aluminum antimonide (AlSb) (space group R3̄m, #166), atomically thin sheet, 1 ML | PBE+D3(BJ) | work function Φ: 4.08 eV; vs experiment: AlSb (zincblende, F-43m): work function = 4.86 eV
Ta-Ni-Al compound TaNiAl₂ (space group I4̄m2, #119), (100) facet, t_film = 5.7 Å | PW91 | work function Φ: 4.34 eV
palladium nickel silicide PdNiSi₂ (space group P2₁, #4), (001) facet, t_film = 13.9 Å | r2SCAN meta-GGA | work function Φ: 4.73 eV
barium monosilicide (BaSi), slab cut parallel to the (100) plane, thickness ~7 Å, Sr replacing the outermost Ba atoms | r²SCAN+D4 | work function Φ: 3.49 eV
zirconium tantalum silicide ZrTa₂Si₆ (space group C222, #21), (001) facet, t_film = 13.4 Å | GGA-PBE | work function Φ: 4.12 eV
InSb, (100) film, about 8 Å thick, with As for the outermost Sb | GGA-PBE | work function Φ: 4.23 eV
ordered In₀.₅Al₀.₅N (112̄0) (space group R3̄m, #166), t_film = 4.6 Å | r²SCAN+D4 | work function Φ: 4.48 eV
2H-LiNbS₂ (112̄0), t_film = 5.0 Å | GGA-PBE | work function Φ: 4.32 eV
fluorite-type CoSi2 (space group Fm-3m), (110) surface, 7.5 Å film | DFT-LDA | work function Φ: 5.20 eV; vs experiment: CoSi2 (Fm-3m): work function = 4.4 eV
hafnium ditelluride (HfTe₂), neutral missing Te atom in a sheet, supercell of 36 atoms | GGA-PBEsol | work function Φ: 4.61 eV
CrMnAlSb (space group P21), (001) surface, 5.0 Å film | GGA-PBE | work function Φ: 4.15 eV
ordered Ta₀.₅Nb₀.₅WO₄ (010) (space group Cmm2, #35), t_film = 3.5 Å | GGA-PBE | work function Φ: 5.13 eV
Mn-Fe compound Mn₂Fe₃ (space group Immm, #71), (001) facet, t_film = 6.3 Å | GGA-PBE (remark: doubtful) | work function Φ: 4.21 eV
NbWS4, sheet | DFT-LDA | work function Φ: 6.11 eV
As₂CCa₂Y₂ (112̄0) (space group P6̄m2, #187), t_film = 10.4 Å | GGA-PBEsol | work function Φ: 3.25 eV
SrHfSe6, neutral Hf-on-Sr antisite in a sheet, 32-atom cell | r2SCAN meta-GGA (remark: doubtful) | work function Φ: 4.89 eV
ordered W₀.₅Mo₀.₅ (010) (space group Cmmm, #65), t_film = 8.9 Å | GGA-PBE | work function Φ: 4.84 eV
TiMoN2 (space group P-3m1), (10-10) surface, 9.8 Å film | GGA-PBE | work function Φ: 4.23 eV
indium monoselenide (InSe), Sn at the In position in a sheet, sublattice concentration 1/24 | GGA-PBE | work function Φ: 4.25 eV
GeSb2Se2Te2, neutral Sb vacancy (next to 6 Te) in a sheet, 28-atom cell | GGA-PBE (remark: doubtful) | work function Φ: 5.71 eV
Ru-Ni compound RuNi₃ (space group Pmmn, #59), (100) facet, t_film = 8.2 Å | GGA-PBEsol | work function Φ: 5.25 eV
Pt-Cu-Al compound PtCuAl₄ (space group R3̄m, #166), (112̄0) facet, t_film = 6.2 Å | GGA-PBE | work function Φ: 4.31 eV
SrPd2P2 (space group I4/mmm), (100) surface, 6.3 Å film | GGA-PBEsol | work function Φ: 3.80 eV
C₂NbSi (112̄0) (space group P6₃mc, #186), t_film = 4.8 Å | GGA-PBEsol | work function Φ: 4.08 eV